{"compound": "Ga3Al3N2As4", "space_group": "P3m1", "method": "DFT-PBEsol", "density of states within about 0.4 eV of the Fermi level [states/eV per atom]": 0.090}
{"compound": "hafnium niobium nitride (Hf3NbN4)", "space_group": "Cmmm", "method": "PET-OMAD-S (machine-learned potential)", "bulk modulus [GPa]": 255}
{"compound": "cesium chromium bromide (CsCrBr3)", "space_group": "C2/m", "method": "MACE-MPA-0 (machine-learned potential)", "lowest optical phonon at the zone centre (negative if imaginary) [cm⁻¹]": -36.65}
{"compound": "GaAlO3", "space_group": "R-3", "method": "DFT-PBE", "lattice constant a [Å]": 4.932, "lattice constant c [Å]": 13.41, "density [g/cm³]": 5.104, "mean distance to the nearest neighbour [Å]": 1.899}